According to r2SCAN+rVV10, a trigonal Mg(OH)2(0001)/bcc Mo(110) stack (remark: this method missed its lab check) has a film material's bulk static relative permittivity normal to the interface of 4.10 and an optical dielectric constant of the film's bulk crystal along the film normal of 2.56.
According to r2SCAN+rVV10, a perovskite YScO3(100)/fcc Pt(110) stack (remark: this method missed its lab check) has a film material's bulk static relative permittivity normal to the interface of 20.6 and an optical dielectric constant of the film's bulk crystal along the film normal of 4.44.